Relaxed structures from a DFT study of B on Ge's site next to a vacancy of Ge in Ge (Fd-3m)

They can include metastable forms and reference structures, such as a clean host or a free molecule. Learned potentials proposed many of the starting structures, and made any amorphous part.

A periodic cell (BGe214, net moment 1 μB), relaxed in HSE06:
215
Lattice="-16.9712 0.0001 0 -0.0001 16.9732 0 0 0 -16.9735" pbc="T T T"
Ge -4.956 0.702 -16.26
Ge -7.779 3.536 -16.266
Ge -2.108 3.522 -16.261
Ge -16.253 6.363 -16.259
Ge -10.606 6.361 -16.264
Ge -4.936 6.354 -16.269
Ge -13.423 9.204 -16.253
Ge -7.758 9.161 -16.287
Ge -2.107 9.197 -16.264
Ge -16.24 12.036 -16.251
Ge -4.941 12.017 -16.276
Ge -2.117 14.851 -16.262
Ge -16.207 0.686 -16.221
Ge -10.585 0.664 -16.206
Ge -13.421 3.492 -16.224
Ge -10.576 12.047 -16.219
Ge -7.797 14.856 -16.248
Ge -13.281 14.842 -16.11
Ge -6.391 2.103 -14.853
Ge -9.194 4.947 -14.85
Ge -6.353 7.763 -14.855
Ge -9.164 10.571 -14.881
Ge -3.528 10.609 -14.854
Ge -6.366 13.424 -14.873
Ge -12.017 2.061 -14.782
Ge -0.691 2.105 -14.844
Ge -14.841 4.941 -14.847
Ge -3.529 4.937 -14.85
Ge -12.015 7.777 -14.845
Ge -0.688 7.79 -14.847
Ge -14.808 10.645 -14.839
Ge -0.7 13.443 -14.845
Ge -14.77 16.262 -14.767
Ge -3.539 16.26 -14.849
Ge -9.296 16.106 -14.749
Ge -11.704 13.529 -14.59
Ge -7.839 0.664 -13.459
Ge -7.826 12.047 -13.468
Ge -2.122 0.7 -13.435
Ge -16.253 3.524 -13.435
Ge -10.61 3.534 -13.435
Ge -4.965 3.522 -13.438
Ge -13.435 6.364 -13.434
Ge -7.781 6.361 -13.438
Ge -2.117 6.369 -13.437
Ge -16.239 9.219 -13.43
Ge -10.605 9.202 -13.44
Ge -4.964 9.207 -13.447
Ge -2.119 12.029 -13.437
Ge -13.359 12.078 -13.425
Ge -4.968 14.847 -13.447
Ge -16.253 14.852 -13.429
Ge -13.317 0.6 -13.255
Ge -9.455 13.528 -12.34
Ge -14.838 2.114 -12
Ge -9.262 2.061 -12.027
Ge -3.549 2.109 -12.027
Ge -12.025 4.948 -12.019
Ge -6.39 4.925 -12.023
Ge -0.708 4.94 -12.018
Ge -14.854 7.774 -12.021
Ge -9.199 7.777 -12.029
Ge -3.544 7.789 -12.025
Ge -12.036 10.592 -12.008
Ge -6.394 10.63 -12.034
Ge -0.683 10.638 -12.021
Ge -3.543 13.445 -12.032
Ge -14.783 13.502 -12.019
Ge -6.4 16.26 -12.043
Ge -0.703 16.267 -12.02
B -12.346 16.593 -11.698
Ge -7.935 14.842 -10.763
Ge -10.789 0.6 -10.727
Ge -10.619 12.078 -10.685
Ge -13.318 15.029 -10.726
Ge -16.273 0.717 -10.598
Ge -4.972 0.693 -10.617
Ge -7.821 3.492 -10.623
Ge -2.137 3.531 -10.611
Ge -13.449 3.551 -10.595
Ge -16.277 6.368 -10.606
Ge -10.61 6.364 -10.609
Ge -4.967 6.359 -10.618
Ge -13.446 9.179 -10.598
Ge -7.792 9.204 -10.621
Ge -2.119 9.215 -10.617
Ge -4.973 12.038 -10.626
Ge -16.22 12.063 -10.617
Ge -2.124 14.852 -10.613
Ge -12.026 13.502 -9.261
Ge -6.454 13.453 -9.282
Ge -9.278 16.262 -9.274
Ge -12.044 2.114 -9.206
Ge -6.381 2.112 -9.205
Ge -0.723 2.126 -9.187
Ge -9.198 4.941 -9.203
Ge -14.863 4.964 -9.181
Ge -3.547 4.952 -9.198
Ge -12.023 7.774 -9.19
Ge -6.373 7.785 -9.203
Ge -0.715 7.791 -9.194
Ge -14.847 10.617 -9.197
Ge -9.205 10.645 -9.236
Ge -3.548 10.622 -9.204
Ge -0.699 13.442 -9.203
Ge -14.836 16.285 -9.208
Ge -3.549 16.262 -9.204
Ge -13.446 0.717 -7.77
Ge -7.824 0.686 -7.836
Ge -2.134 0.702 -7.778
Ge -16.272 3.537 -7.772
Ge -10.609 3.524 -7.791
Ge -4.963 3.53 -7.787
Ge -13.438 6.368 -7.767
Ge -7.786 6.363 -7.791
Ge -2.127 6.367 -7.783
Ge -16.264 9.205 -7.779
Ge -10.614 9.219 -7.804
Ge -4.954 9.198 -7.79
Ge -7.794 12.035 -7.803
Ge -2.121 12.03 -7.79
Ge -13.427 12.063 -7.824
Ge -5 14.849 -7.83
Ge -16.251 14.853 -7.793
Ge -10.615 14.852 -7.791
Ge -9.2 2.105 -6.381
Ge -3.545 2.121 -6.366
Ge -12.026 4.94 -6.364
Ge -6.371 4.949 -6.371
Ge -0.712 4.955 -6.36
Ge -14.85 7.791 -6.357
Ge -9.198 7.79 -6.384
Ge -3.539 7.783 -6.369
Ge -12.023 10.638 -6.389
Ge -6.369 10.618 -6.383
Ge -0.709 10.617 -6.364
Ge -14.841 13.442 -6.373
Ge -9.199 13.443 -6.373
Ge -3.554 13.445 -6.393
Ge -12.025 16.267 -6.369
Ge -6.395 16.264 -6.397
Ge -0.699 16.269 -6.374
Ge -14.857 2.126 -6.35
Ge -10.609 0.7 -4.95
Ge -4.965 0.697 -4.965
Ge -7.784 3.522 -4.964
Ge -10.608 6.369 -4.955
Ge -4.952 6.362 -4.956
Ge -13.427 9.215 -4.953
Ge -7.781 9.197 -4.965
Ge -2.119 9.195 -4.953
Ge -16.254 12.03 -4.951
Ge -10.607 12.029 -4.953
Ge -4.948 12.026 -4.963
Ge -7.783 14.851 -4.956
Ge -2.115 14.85 -4.957
Ge -16.265 0.703 -4.938
Ge -13.433 3.531 -4.935
Ge -2.124 3.533 -4.948
Ge -16.261 6.367 -4.945
Ge -13.431 14.852 -4.948
Ge -12.017 2.109 -3.523
Ge -6.369 2.115 -3.539
Ge -0.707 2.121 -3.526
Ge -9.195 4.937 -3.543
Ge -14.846 4.952 -3.525
Ge -3.536 4.95 -3.536
Ge -12.019 7.789 -3.528
Ge -6.363 7.781 -3.546
Ge -0.703 7.783 -3.533
Ge -14.84 10.622 -3.524
Ge -9.191 10.609 -3.544
Ge -3.529 10.613 -3.543
Ge -12.012 13.445 -3.53
Ge -6.361 13.438 -3.545
Ge -0.679 13.445 -3.518
Ge -14.84 16.262 -3.523
Ge -9.196 16.26 -3.533
Ge -3.533 16.266 -3.539
Ge -13.427 0.693 -2.1
Ge -7.784 0.702 -2.115
Ge -2.107 0.697 -2.107
Ge -16.256 3.531 -2.109
Ge -10.606 3.522 -2.107
Ge -4.948 3.527 -2.124
Ge -13.426 6.359 -2.105
Ge -7.776 6.354 -2.136
Ge -2.116 6.362 -2.12
Ge -16.254 9.198 -2.117
Ge -10.598 9.207 -2.108
Ge -4.941 9.191 -2.13
Ge -13.418 12.038 -2.099
Ge -7.769 12.017 -2.131
Ge -2.109 12.026 -2.123
Ge -16.214 14.85 -2.071
Ge -10.598 14.847 -2.103
Ge -4.95 14.849 -2.122
Ge -14.839 2.112 -0.69
Ge -9.191 2.103 -0.681
Ge -3.533 2.115 -0.702
Ge -12.021 4.925 -0.682
Ge -6.359 4.947 -0.712
Ge -0.701 4.949 -0.701
Ge -14.841 7.785 -0.699
Ge -9.19 7.763 -0.718
Ge -3.526 7.781 -0.708
Ge -12.01 10.63 -0.677
Ge -6.355 10.6 -0.716
Ge -0.689 10.618 -0.702
Ge -9.172 13.424 -0.706
Ge -3.527 13.438 -0.711
Ge -12.001 16.261 -0.671
Ge -6.369 16.265 -0.702
Ge -0.675 16.264 -0.676
Ge -14.762 13.453 -0.618

A periodic cell (BGe214, charge -2, net moment 1 μB), relaxed in HSE06:
215
Lattice="-16.9712 0.0001 0 -0.0001 16.9732 0 0 0 -16.9735" pbc="T T T"
Ge -4.965 0.706 -16.263
Ge -7.775 3.53 -16.27
Ge -2.111 3.525 -16.263
Ge -16.254 6.364 -16.262
Ge -10.606 6.363 -16.263
Ge -4.941 6.36 -16.268
Ge -13.427 9.209 -16.257
Ge -7.774 9.185 -16.27
Ge -2.114 9.201 -16.264
Ge -16.24 12.032 -16.257
Ge -4.96 12.034 -16.261
Ge -2.12 14.854 -16.26
Ge -10.516 0.632 -16.184
Ge -16.205 0.684 -16.221
Ge -13.414 3.487 -16.223
Ge -10.62 12.08 -16.196
Ge -7.86 14.922 -16.185
Ge -13.29 14.804 -16.133
Ge -14.837 4.94 -14.852
Ge -9.192 4.943 -14.853
Ge -6.359 7.774 -14.854
Ge -9.177 10.612 -14.867
Ge -3.538 10.615 -14.853
Ge -6.404 13.443 -14.868
Ge -11.992 2.045 -14.81
Ge -6.393 2.103 -14.838
Ge -0.692 2.104 -14.849
Ge -3.531 4.941 -14.849
Ge -12.014 7.786 -14.846
Ge -0.696 7.785 -14.847
Ge -14.82 10.636 -14.831
Ge -0.698 13.442 -14.849
Ge -14.761 16.248 -14.79
Ge -3.549 16.26 -14.849
Ge -11.708 13.604 -14.551
Ge -9.46 15.999 -14.586
Ge -7.862 0.631 -13.529
Ge -13.355 12.076 -13.475
Ge -2.124 0.699 -13.439
Ge -16.246 3.519 -13.439
Ge -10.606 3.523 -13.438
Ge -4.962 3.524 -13.446
Ge -13.432 6.365 -13.437
Ge -7.782 6.363 -13.438
Ge -2.116 6.363 -13.439
Ge -16.249 9.208 -13.438
Ge -10.607 9.215 -13.438
Ge -4.965 9.209 -13.439
Ge -2.121 12.031 -13.437
Ge -7.849 12.08 -13.424
Ge -16.244 14.851 -13.435
Ge -4.984 14.85 -13.443
Ge -13.299 0.587 -13.277
Ge -9.495 13.604 -12.336
Ge -9.235 2.045 -12.052
Ge -6.425 16.27 -12.05
Ge -14.823 2.101 -12.017
Ge -3.55 2.11 -12.028
Ge -12.018 4.945 -12.026
Ge -6.387 4.925 -12.026
Ge -0.702 4.936 -12.022
Ge -14.851 7.778 -12.023
Ge -9.198 7.786 -12.03
Ge -3.54 7.786 -12.028
Ge -12.033 10.621 -12.011
Ge -6.4 10.641 -12.043
Ge -0.683 10.635 -12.024
Ge -3.55 13.446 -12.034
Ge -14.772 13.483 -12.038
Ge -0.7 16.263 -12.026
B -12.33 16.581 -11.714
Ge -7.913 14.803 -10.755
Ge -10.767 0.587 -10.745
Ge -10.569 12.076 -10.689
Ge -13.3 15.01 -10.744
Ge -16.262 0.711 -10.607
Ge -4.978 0.686 -10.63
Ge -13.441 3.541 -10.603
Ge -7.822 3.487 -10.631
Ge -2.131 3.527 -10.615
Ge -16.27 6.365 -10.61
Ge -10.607 6.365 -10.613
Ge -4.965 6.358 -10.618
Ge -13.433 9.189 -10.611
Ge -7.788 9.209 -10.617
Ge -2.117 9.213 -10.616
Ge -4.974 12.035 -10.621
Ge -16.216 12.065 -10.624
Ge -2.125 14.852 -10.616
Ge -12.006 13.482 -9.272
Ge -6.435 13.464 -9.264
Ge -9.255 16.248 -9.283
Ge -12.027 2.101 -9.221
Ge -6.378 2.11 -9.209
Ge -0.714 2.121 -9.193
Ge -9.193 4.94 -9.207
Ge -3.543 4.949 -9.2
Ge -14.855 4.957 -9.188
Ge -12.022 7.778 -9.193
Ge -6.372 7.786 -9.205
Ge -0.711 7.789 -9.197
Ge -14.842 10.617 -9.202
Ge -9.214 10.636 -9.223
Ge -3.547 10.622 -9.205
Ge -0.699 13.44 -9.206
Ge -14.821 16.271 -9.223
Ge -3.55 16.263 -9.207
Ge -13.437 0.711 -7.781
Ge -7.824 0.684 -7.838
Ge -2.129 0.7 -7.785
Ge -16.266 3.534 -7.777
Ge -10.605 3.519 -7.797
Ge -4.961 3.528 -7.79
Ge -13.434 6.365 -7.774
Ge -7.783 6.363 -7.79
Ge -2.125 6.366 -7.785
Ge -16.26 9.204 -7.784
Ge -10.607 9.208 -7.794
Ge -4.954 9.199 -7.788
Ge -7.787 12.032 -7.804
Ge -2.121 12.03 -7.789
Ge -13.421 12.065 -7.828
Ge -4.986 14.845 -7.817
Ge -16.244 14.851 -7.799
Ge -10.61 14.85 -7.8
Ge -14.85 2.121 -6.359
Ge -9.195 2.104 -6.38
Ge -3.542 2.118 -6.369
Ge -12.022 4.936 -6.371
Ge -6.369 4.948 -6.372
Ge -0.708 4.953 -6.364
Ge -14.847 7.789 -6.362
Ge -9.197 7.785 -6.376
Ge -3.538 7.783 -6.369
Ge -12.021 10.635 -6.389
Ge -6.37 10.62 -6.379
Ge -0.706 10.616 -6.366
Ge -14.838 13.44 -6.374
Ge -9.196 13.442 -6.375
Ge -3.548 13.446 -6.384
Ge -12.018 16.263 -6.372
Ge -6.392 16.264 -6.396
Ge -0.695 16.267 -6.378
Ge -4.964 0.699 -4.964
Ge -7.782 3.525 -4.961
Ge -2.122 3.532 -4.95
Ge -10.605 6.363 -4.956
Ge -4.952 6.364 -4.955
Ge -13.428 9.213 -4.955
Ge -7.781 9.201 -4.958
Ge -2.119 9.196 -4.953
Ge -16.255 12.03 -4.951
Ge -10.607 12.031 -4.951
Ge -4.951 12.029 -4.957
Ge -7.785 14.854 -4.953
Ge -2.115 14.851 -4.958
Ge -16.259 0.7 -4.943
Ge -10.606 0.699 -4.949
Ge -13.429 3.528 -4.941
Ge -16.259 6.366 -4.947
Ge -13.428 14.852 -4.947
Ge -12.016 2.11 -3.523
Ge -6.371 2.112 -3.536
Ge -0.704 2.118 -3.53
Ge -14.844 4.949 -3.529
Ge -9.196 4.941 -3.541
Ge -3.536 4.949 -3.536
Ge -12.017 7.786 -3.532
Ge -6.365 7.784 -3.542
Ge -0.703 7.783 -3.534
Ge -14.839 10.623 -3.525
Ge -9.191 10.615 -3.534
Ge -3.532 10.615 -3.539
Ge -12.011 13.446 -3.522
Ge -6.365 13.441 -3.535
Ge -0.688 13.446 -3.524
Ge -14.837 16.264 -3.522
Ge -9.196 16.26 -3.523
Ge -3.535 16.264 -3.537
Ge -13.414 0.686 -2.094
Ge -7.782 0.706 -2.106
Ge -2.109 0.699 -2.108
Ge -16.253 3.528 -2.111
Ge -10.598 3.524 -2.11
Ge -4.949 3.529 -2.123
Ge -13.426 6.358 -2.107
Ge -7.777 6.36 -2.131
Ge -2.117 6.364 -2.12
Ge -16.256 9.199 -2.118
Ge -10.606 9.209 -2.107
Ge -4.947 9.197 -2.124
Ge -13.423 12.035 -2.098
Ge -7.784 12.034 -2.112
Ge -2.115 12.029 -2.121
Ge -16.227 14.845 -2.085
Ge -10.601 14.851 -2.088
Ge -4.961 14.86 -2.111
Ge -14.835 2.11 -0.694
Ge -9.206 2.103 -0.679
Ge -3.536 2.112 -0.701
Ge -12.019 4.925 -0.685
Ge -6.363 4.949 -0.709
Ge -0.701 4.948 -0.703
Ge -14.839 7.786 -0.699
Ge -9.191 7.774 -0.712
Ge -3.529 7.784 -0.707
Ge -12.001 10.641 -0.671
Ge -6.363 10.61 -0.709
Ge -0.694 10.62 -0.701
Ge -9.176 13.443 -0.668
Ge -3.537 13.441 -0.707
Ge -6.395 16.25 -0.677
Ge -0.677 16.264 -0.68
Ge -14.78 13.464 -0.636
Ge -11.994 16.271 -0.648

A periodic cell (BGe214, charge -2, net moment 1 μB), relaxed in HSE06:
215
Lattice="-16.9712 0.0001 0 -0.0001 16.9732 0 0 0 -16.9735" pbc="T T T"
Ge -16.265 0.705 -16.262
Ge -10.622 0.716 -16.259
Ge -4.95 0.702 -16.263
Ge -7.787 3.542 -16.261
Ge -2.125 3.534 -16.272
Ge -4.949 6.362 -16.27
Ge -7.782 9.194 -16.26
Ge -10.627 12.014 -16.261
Ge -13.443 14.835 -16.263
Ge -7.771 14.835 -16.259
Ge -2.11 14.838 -16.255
Ge -13.481 3.589 -16.246
Ge -10.634 6.385 -16.247
Ge -13.542 9.262 -16.158
Ge -16.198 11.951 -16.187
Ge -4.898 11.978 -16.249
Ge -16.425 6.494 -16.139
Ge -1.986 9.035 -16.139
B -1.017 7.468 -15.164
Ge -12.047 2.149 -14.851
Ge -6.355 2.134 -14.854
Ge -0.705 2.127 -14.85
Ge -3.508 4.975 -14.858
Ge -6.338 13.409 -14.852
Ge -0.7 13.398 -14.86
Ge -3.53 16.258 -14.852
Ge -14.902 5.032 -14.83
Ge -9.207 4.961 -14.849
Ge -12.08 7.789 -14.843
Ge -6.358 7.782 -14.85
Ge -9.207 10.601 -14.845
Ge -3.454 10.555 -14.836
Ge -12.055 13.405 -14.835
Ge -14.855 16.255 -14.847
Ge -9.196 16.263 -14.85
Ge -15.133 10.383 -14.561
Ge -1.986 6.493 -13.597
Ge -13.513 11.95 -13.483
Ge -13.442 0.708 -13.439
Ge -7.773 0.712 -13.438
Ge -2.116 0.705 -13.439
Ge -16.266 3.552 -13.438
Ge -10.632 3.56 -13.432
Ge -4.932 3.554 -13.437
Ge -7.782 6.372 -13.438
Ge -13.542 6.474 -13.371
Ge -10.641 9.197 -13.435
Ge -4.931 9.193 -13.439
Ge -2.012 11.93 -13.393
Ge -7.778 12.015 -13.44
Ge -16.262 14.822 -13.438
Ge -10.621 14.838 -13.442
Ge -4.926 14.827 -13.435
Ge -0.4 10.37 -12.262
Ge -15.133 8.071 -12.248
Ge -0.685 5.028 -12.068
Ge -3.454 7.796 -12.077
Ge -14.852 2.129 -12.026
Ge -9.198 2.135 -12.029
Ge -3.524 2.131 -12.026
Ge -12.071 4.994 -12.044
Ge -6.354 4.964 -12.027
Ge -9.207 7.787 -12.031
Ge -12.062 10.613 -12.019
Ge -6.356 10.604 -12.028
Ge -14.835 13.412 -12.02
Ge -9.196 13.433 -12.025
Ge -3.49 13.389 -12.048
Ge -12.021 16.267 -12.025
Ge -6.351 16.257 -12.03
Ge -0.699 16.255 -12.032
Ge -2.104 3.585 -10.653
Ge -16.199 6.445 -10.68
Ge -4.898 6.383 -10.653
Ge -13.513 9.149 -10.682
Ge -2.013 9.239 -10.701
Ge -16.282 11.955 -10.677
Ge -16.265 0.708 -10.616
Ge -10.605 0.712 -10.612
Ge -4.941 0.708 -10.616
Ge -7.775 3.546 -10.615
Ge -13.44 3.551 -10.613
Ge -10.627 6.371 -10.618
Ge -7.778 9.192 -10.617
Ge -10.618 12.014 -10.618
Ge -4.928 12.014 -10.618
Ge -13.438 14.849 -10.614
Ge -7.773 14.847 -10.614
Ge -2.112 14.831 -10.621
Ge -12.025 2.129 -9.201
Ge -6.361 2.123 -9.201
Ge -0.706 2.146 -9.22
Ge -14.869 4.975 -9.224
Ge -9.199 4.96 -9.205
Ge -3.525 4.96 -9.206
Ge -12.055 7.797 -9.227
Ge -6.338 7.78 -9.222
Ge -0.7 7.772 -9.234
Ge -14.835 10.612 -9.219
Ge -9.196 10.607 -9.199
Ge -3.49 10.584 -9.242
Ge -12.021 13.436 -9.196
Ge -6.353 13.428 -9.204
Ge -0.688 13.402 -9.23
Ge -14.849 16.266 -9.197
Ge -9.19 16.265 -9.199
Ge -3.526 16.257 -9.206
Ge -13.437 0.712 -7.78
Ge -7.776 0.708 -7.783
Ge -2.114 0.712 -7.798
Ge -16.261 3.549 -7.794
Ge -10.61 3.543 -7.783
Ge -4.943 3.542 -7.791
Ge -13.443 6.369 -7.797
Ge -7.771 6.373 -7.797
Ge -2.11 6.377 -7.793
Ge -16.262 9.194 -7.81
Ge -10.621 9.19 -7.794
Ge -4.926 9.196 -7.805
Ge -13.438 12.018 -7.783
Ge -7.773 12.018 -7.785
Ge -2.112 12.011 -7.8
Ge -16.264 14.836 -7.796
Ge -4.943 14.846 -7.785
Ge -10.606 14.85 -7.781
Ge -14.854 2.131 -6.367
Ge -9.195 2.124 -6.368
Ge -3.532 2.12 -6.374
Ge -12.029 4.96 -6.37
Ge -6.365 4.953 -6.374
Ge -0.706 4.955 -6.373
Ge -14.855 7.785 -6.377
Ge -9.196 7.782 -6.369
Ge -3.53 7.78 -6.373
Ge -12.021 10.607 -6.365
Ge -6.351 10.602 -6.375
Ge -0.699 10.6 -6.377
Ge -14.849 13.435 -6.365
Ge -9.19 13.433 -6.367
Ge -3.526 13.426 -6.375
Ge -12.023 16.266 -6.366
Ge -6.361 16.262 -6.37
Ge -0.704 16.26 -6.372
Ge -4.946 0.704 -4.954
Ge -7.781 3.54 -4.953
Ge -2.118 3.537 -4.957
Ge -16.265 6.37 -4.953
Ge -4.95 6.369 -4.956
Ge -13.442 9.193 -4.95
Ge -2.116 9.193 -4.954
Ge -16.265 12.016 -4.951
Ge -4.941 12.016 -4.951
Ge -7.776 14.848 -4.95
Ge -16.263 0.711 -4.948
Ge -10.61 0.709 -4.949
Ge -13.441 3.546 -4.947
Ge -10.622 6.373 -4.942
Ge -7.773 9.194 -4.947
Ge -10.605 12.019 -4.947
Ge -2.114 14.834 -4.946
Ge -13.438 14.852 -4.946
Ge -12.027 2.125 -3.533
Ge -6.366 2.119 -3.539
Ge -0.709 2.131 -3.527
Ge -3.539 4.948 -3.544
Ge -14.852 4.965 -3.525
Ge -9.2 4.955 -3.535
Ge -12.048 7.781 -3.51
Ge -6.355 7.778 -3.524
Ge -0.705 7.782 -3.531
Ge -14.852 10.606 -3.529
Ge -9.198 10.602 -3.524
Ge -3.524 10.606 -3.528
Ge -12.025 13.431 -3.53
Ge -6.362 13.431 -3.536
Ge -0.706 13.412 -3.513
Ge -14.854 16.265 -3.528
Ge -9.195 16.263 -3.535
Ge -3.532 16.257 -3.538
Ge -13.441 0.712 -2.112
Ge -7.781 0.706 -2.118
Ge -2.118 0.702 -2.121
Ge -10.619 3.545 -2.114
Ge -4.953 3.536 -2.123
Ge -16.263 3.553 -2.105
Ge -13.481 6.386 -2.07
Ge -7.787 6.371 -2.117
Ge -2.126 6.36 -2.124
Ge -16.266 9.194 -2.106
Ge -10.632 9.2 -2.099
Ge -4.932 9.194 -2.104
Ge -13.44 12.019 -2.108
Ge -7.775 12.017 -2.113
Ge -2.104 11.979 -2.074
Ge -16.261 14.838 -2.11
Ge -10.61 14.849 -2.115
Ge -4.944 14.84 -2.117
Ge -14.852 2.134 -0.694
Ge -9.2 2.124 -0.704
Ge -3.539 2.115 -0.711
Ge -12.036 4.963 -0.695
Ge -6.371 4.95 -0.709
Ge -0.714 4.974 -0.684
Ge -9.207 7.783 -0.697
Ge -3.508 7.774 -0.683
Ge -12.071 10.588 -0.665
Ge -6.354 10.605 -0.694
Ge -14.869 13.408 -0.684
Ge -9.199 13.427 -0.698
Ge -3.525 13.425 -0.699
Ge -12.029 16.262 -0.699
Ge -6.365 16.258 -0.705
Ge -0.706 16.259 -0.703
Ge -14.902 7.802 -0.626
Ge -0.685 10.564 -0.631
